First-principles data

PBEsol predicts that the (001) facet of tetragonal Mg2AgSn2 [I4_1/amd, #141] (t_film = 15.7 Å) has a work function of 4.0 eV.
LDA predicts that the (11-20) facet of trigonal GaInAsBi [P3m1, #156] (t_film = 6.5 Å) has an electron affinity of 4.5 eV.
PBEsol gives tetragonal ordered ZnTe0.5S0.5 [P-4m2, #115] a volume of 23 Å³ per atom.
MACE-MPA-0 (machine-learned potential) gives ScInO3 [Pna21] a volume of 12 Å³ per atom.